Formula & Space group & System & Functional & Remark & Result \\
\hline
β-Si3N4 & - & Y_Si center, charge 0, spin 1/2, about Cs symmetry, nucleus: N with 2 Si at 1.73 Å and 1 Y at 2.17 Å, with the most spin & r2SCAN on HSE06 geometries & in a test radical the isotropic part was over 25% off the all-electron value & ¹⁴N Fermi contact hyperfine constant 38.1 MHz; nitrogen-14 anisotropic hyperfine parameter (A∥ − a)/2 30.8 MHz \\
AlN & - & v_Al center, charge -2, spin 1/2, about Cs symmetry, nucleus: N with 3 Al at 1.87 to 1.88 Å, with the most spin & r2SCAN on HSE06 geometries & in a test radical the isotropic part was over 25% off the all-electron value & ¹⁴N Fermi contact hyperfine constant 49.9 MHz; nitrogen-14 anisotropic hyperfine parameter (A∥ − a)/2 34.9 MHz \\
wurtzite GaN & P63mc & interstitial N, charge +2, spin 1/2, about C1 symmetry, nucleus: N with 1 N at 1.18 Å and 2 Ga at 2.05 Å, part of the defect, 1.18 Å from the atom with the most spin & HSE & - & ¹⁴N Fermi contact hyperfine constant -0.12 MHz; nitrogen-14 anisotropic hyperfine parameter (A∥ − a)/2 16.3 MHz; ¹⁴N nuclear quadrupole coupling constant 5.03 MHz; asymmetry parameter of the electric-field-gradient (EFG) tensor 0.03; local spin population from Voronoi analysis 0.251 electrons; s contribution to the site's PAW-sphere spin magnetisation 0.003 electrons \\